Calculated properties

| Formula | Symmetry | System | Functional | Remark | Result |
|---|---|---|---|---|---|
| Mn3Cu4Ge2 | P-62m | As substituting for Ge, 1 in 6 | HSE06 | doubtful | cell spin magnetic moment 33.78 μB |
| ceria (CeO2) | Fm-3m | C substituting for O, 6.25% C | r2SCAN | - | cell spin magnetic moment 2 μB; largest on-site spin moment 1.259 μB |
| orthorhombic magnesium silicon nitride | - | Mn(Mg), 1 in 8 | TPSS | - | cell spin magnetic moment 5 μB; largest on-site spin moment 4.223 μB |
| Sr2SnO4 | P42/ncm | Na substituting for Sn, 1 in 4 | PBEsol | - | cell spin magnetic moment 3 μB; largest on-site spin moment 0.556 μB |
| alpha-sodium monouranate | - | Ca(Na), 1 in 8 | r2SCAN | - | cell spin magnetic moment 1 μB; largest on-site spin moment 0.268 μB |
| ZrS2 | - | V substituting for Zr in a sheet, 25% V | LDA+U | - | cell spin magnetic moment 1 μB; largest on-site spin moment 1.249 μB |
| ordered MgS0.25Se0.75 | Pmn2_1 | As(S), 1 in 8 | r2SCAN | - | cell spin magnetic moment 1 μB; largest on-site spin moment 0.425 μB |
| LiBrF4 | I-4 | Br(i)^{×}, 48-atom cell | mTASK | doubtful | cell spin magnetic moment 0.340 μB; largest on-site spin moment 0.181 μB |
| Ag4TeO4S | P2_13 | Mn(Ag) (6-fold site), 1 in 16 | r2SCAN | doubtful: the moment doesn't fit the electron count, so bands are partly filled on this k-mesh | cell spin magnetic moment 4.25 μB; largest on-site spin moment 4.074 μB |
| spinel ZnGa2O4 | Fd-3m | Re substituting for Ga, 6.25% Re | PBEsol | doubtful: the moment doesn't fit the electron count, so bands are partly filled on this k-mesh | cell spin magnetic moment 2.518 μB; largest on-site spin moment 1.447 μB |
| Sr3ScCrO6 | R-3c | Ba(Sr), 16.7% Ba | PBEsol | not the ground state | cell spin magnetic moment 6 μB; largest on-site spin moment 2.354 μB |
| Co3Ga | Fm-3m | Ir(Co) (next to 8 Co), 1 in 24 | PBEsol | doubtful | cell spin magnetic moment 31.86 μB |
| B3Si | C2/m | zinc substitutional on boron (site 4 of 4), 1-in-48 replacement | r2SCAN+D4 | - | cell spin magnetic moment 1 μB; largest on-site spin moment 0.135 μB |
| LiH2N | - | V(H)^{×} in a sheet, 48-atom cell | LAK | - | cell spin magnetic moment 1 μB |
| reidite (ZrSiO4) | I41/a | B substituting for Si, 1 in 10 | PBEsol | - | cell spin magnetic moment 1 μB; largest on-site spin moment 0.112 μB |
| RbLiCrO4 | P6_3 | N(O) (5-fold site), 1 in 24 | r2SCAN+rVV10 | - | cell spin magnetic moment 1 μB; largest on-site spin moment 0.589 μB |
| delafossite copper indium oxide | - | Bi(Cu), 1 in 7 | mBJ | - | cell spin magnetic moment 2 μB; largest on-site spin moment 0.489 μB |
| AgInSe2 | R-3m | Ni substituting for Ag, 1 in 7 | SCAN+rVV10 | doubtful: the moment doesn't fit the electron count, so bands are partly filled on this k-mesh | cell spin magnetic moment 2.037 μB; largest on-site spin moment 1.436 μB |
| Cs5Nb2S4Cl9 | Immm | Te(Cl) (site 2 of 3), 1 in 18 | r2SCAN | - | cell spin magnetic moment 1 μB; largest on-site spin moment 0.354 μB |
| hexagonal YH3O3 | - | Sr(Y), 1 in 4 | vdW-DF-cx | doubtful: the moment doesn't fit the electron count, so bands are partly filled on this k-mesh | cell spin magnetic moment 0.708 μB; largest on-site spin moment 0.067 μB |
| Ag2GaBO4 | I-4 | Ni(Ag) (site 2 of 2), 25% Ni | TASK | - | cell spin magnetic moment 1 μB; largest on-site spin moment 1.048 μB |
| Ga4Al3N7 | R3m | C(N) (site 7 of 7), 14.3% C | PBEsol | doubtful | cell spin magnetic moment 0.201 μB; largest on-site spin moment 0.081 μB |
| HfSn3S2Se6 | P2/m | P(S), 1 in 4 | vdW-DF2 | doubtful: the moment doesn't fit the electron count, so bands are partly filled on this k-mesh | cell spin magnetic moment 0.768 μB; largest on-site spin moment 0.419 μB |
| Ga7AlN5P3 | Pm | V(Ga)^{×} (site 1 of 7), 32-atom cell | r2SCAN+D3(BJ) | doubtful: the moment doesn't fit the electron count, so bands are partly filled on this k-mesh | cell spin magnetic moment 0.880 μB; largest on-site spin moment 0.389 μB |
| AgNCO | Cmcm | Cl substituting for O, 12.5% Cl | rVV10 | doubtful: the moment doesn't fit the electron count, so bands are partly filled on this k-mesh | cell spin magnetic moment 0.832 μB; largest on-site spin moment 0.160 μB |
| ordered NaBr0.2I0.8 | I4/mmm | Te(I) (site 2 of 2), 1 in 12 | r2SCAN+D4 | - | cell spin magnetic moment 1 μB; largest on-site spin moment 0.630 μB |
| MgY2O4 | Imma | V(Mg)^{×}, 28-atom cell | optB86b-vdW | - | cell spin magnetic moment 2 μB; largest on-site spin moment 0.377 μB |
| M-type LuTaO4 | C2/c | Ca substituting for Ta, 1 in 4 | PBEsol | - | cell spin magnetic moment 2.992 μB; largest on-site spin moment 0.482 μB |
| ZnTiSiO5 | Cc | Al(Si), 1 in 4 | vdW-DF-cx | - | cell spin magnetic moment 1 μB; largest on-site spin moment 0.668 μB |
| Cs2AgAuCl2Br4 | I4/mmm | S substituting for Cl, 1 in 8 | r2SCAN+D4 | - | cell spin magnetic moment 1 μB; largest on-site spin moment 0.628 μB |
| Zn4S2SeTe | I-4 | Sb(Se), 1 in 5 | PBEsol | - | cell spin magnetic moment 0.946 μB; largest on-site spin moment 0.195 μB |
| calcium iodide | R-3m | Ca(i)^{×}, 36-atom cell | rVV10 | - | cell spin magnetic moment 0.086 μB; largest on-site spin moment 0.012 μB |